At the PBE level, V_Si⁰ (site 3 of 5) in GeSi₉ (No. 119) (50-atom cell, Ge-rich) (remark: doubtful: it includes the strain energy of another functional's geometry) shows a formation enthalpy of 3.02 eV.
According to r2SCAN, a neutral Sb vacancy (site 1 of 2) in CdSb2TiS6 (R3) (30-atom cell, from the pure elements) (remark: doubtful: it includes the strain energy of another functional's geometry) has a formation enthalpy of 1.97 eV.
According to PET-OMat-S (machine-learned potential), a neutral Si vacancy (4-fold site) in RuPdSi4 (R-3m) (24-atom cell, from the pure elements) has a formation enthalpy of 0.85 eV.
At the PBE level, V_N⁰ (next to 4 Hf and 2 Ti) in TiHf₃N₄ (No. 221) (32-atom cell, from the pure elements) shows a formation enthalpy of 3.02 eV.
At the LDA level, V_Ga⁰ (site 2 of 2) in Al₂GaSb₃ (No. 156) (36-atom cell, from the pure elements) (remark: doubtful: it includes the strain energy of another functional's geometry) shows a formation enthalpy of 2.35 eV.
At the PBEsol level, V_Zr⁰ (site 2 of 2) in TiZr₂HfN₄ (No. 25) (32-atom cell, from the pure elements) shows a formation enthalpy of 3.60 eV.
At the PBE level, Ta_Ti⁰ (site 3 of 4) in Ru₆NbTaTi₄ (No. 107) (24-atom cell, from the pure elements) shows a formation enthalpy of 0.95 eV.
According to PBE+D3(BJ), a neutral Se interstitial in CuSe (P4/nmm) (32-atom cell, Se-rich) has a formation enthalpy of 0.96 eV.
At the PBEsol level, Sb_Ga⁰ (next to 1 N) in Al₂Ga₂N₃Sb (No. 6) (32-atom cell, from the pure elements) shows a formation enthalpy of 0.74 eV.
According to PBE, V_N⁰ (next to 1 Al and 3 In) in AlInN₂ (No. 156) (36-atom cell, from the pure elements) has a formation enthalpy of 1.68 eV.
According to PBEsol, a neutral Ga interstitial in InGaBAs3 (P3m1) (24-atom cell, from the pure elements) has a formation enthalpy of 1.17 eV.
According to PET-OMAD-S (machine-learned potential), Ti_Zr⁰ (site 2 of 2) in PtTiZr₂Si₄ (No. 6) (32-atom cell, from the pure elements) has a formation enthalpy of 0.39 eV.
According to r²SCAN+D3(BJ), V_Te⁰ (site 2 of 3) in Mo₄S₄SeTe₃ (No. 156) (36-atom cell, from the pure elements) has a formation enthalpy of 1.73 eV.
At the PBEsol level, a neutral W vacancy in a sheet of NbWS2Se2 (36-atom cell, from the pure elements) shows a formation enthalpy of 5.12 eV.
According to PET-OMat-S+D3(BJ) (machine-learned potential), V_O⁰ in t-ZrO₂ (24-atom cell, Zr-rich) has a formation enthalpy of 0.79 eV.
According to PBE, V_C⁰ in Ti₂CN (No. 123) (32-atom cell, from the pure elements) has a formation enthalpy of 0.72 eV.
At the PBEsol level, Cuᵢ⁰ in ZrHfO₄ (No. 115) (24-atom cell, from the pure elements) shows a formation enthalpy of 5.73 eV.
At the PBEsol level, Si_C⁰ in Ti₅Si₃C (No. 193) (36-atom cell, from the pure elements) shows a formation enthalpy of 1.49 eV.
According to PET-OMat-S+D3(BJ) (machine-learned potential), Sᵢ⁰ in SbSI (No. 62) (24-atom cell, from the pure elements) has a formation enthalpy of 1.21 eV.
According to PET-OMAD-S (machine-learned potential), Cuᵢ⁰ in β-PbO (No. 57) (32-atom cell, Pb-rich) (remark: doubtful: it includes the strain energy of another functional's geometry) has a formation enthalpy of 1.54 eV.
According to PBEsol, a neutral N vacancy (next to 1 Ge and 2 Si) in GeSi5N8 (I-4) (28-atom cell, from the pure elements) has a formation enthalpy of 4.29 eV.
At the SevenNet-0 (machine-learned potential) level, V_S⁰ (site 1 of 5) in Zn₅HgS₅Te (No. 156) (36-atom cell, from the pure elements) shows a formation enthalpy of 3.85 eV.
According to SevenNet-0 (machine-learned potential), V_P⁰ (site 4 of 5) in AlGa₂In₂P₅ (No. 8) (30-atom cell, from the pure elements) has a formation enthalpy of 1.37 eV.
According to PBE, Si_Mo⁰ in MoGeSi (No. 107) (27-atom cell, from the pure elements) (remark: doubtful: it includes the strain energy of another functional's geometry) has a formation enthalpy of 4.68 eV.
At the SCAN level, V_Ge⁰ (site 1 of 5) in Sn₂Ge₅Si (No. 160) (32-atom cell, from the pure elements) (remark: doubtful: it includes the strain energy of another functional's geometry) shows a formation enthalpy of -0.04 eV.
According to PBE+D3(BJ), V_Cs⁰ in HgCs₂GeCl₆ (No. 38) (30-atom cell, from the pure elements) (remark: doubtful: it includes the strain energy of another functional's geometry) has a formation enthalpy of 4.53 eV.
At the PBE level, a neutral Ni-on-Mn antisite in MnNi2In (Fm-3m) (32-atom cell, from the pure elements) shows a formation enthalpy of 0.33 eV.
According to PBE, Sb_In⁰ (next to 1 P and 3 Sb) in In₂PSb (No. 156) (36-atom cell, from the pure elements) (remark: doubtful) has a formation enthalpy of 1.29 eV.
At the PBE level, a neutral Bi-on-Sb antisite in a sheet of SnBiSbTe4 (28-atom cell, from the pure elements) shows a formation enthalpy of -0.28 eV.
At the PBE level, V_O⁰ (site 2 of 2) in ScSi₂TaO₈ (No. 119) (36-atom cell, from the pure elements) shows a formation enthalpy of 5.24 eV.
According to MACE-MPA-0 (machine-learned potential), V_La⁰ in Ni₂LaP₂ (No. 139) (25-atom cell, from the pure elements) has a formation enthalpy of 3.99 eV.
At the LDA level, a neutral O vacancy in rutile GeO2 (P42/mnm) (24-atom cell, O-rich) shows a formation enthalpy of 5.22 eV.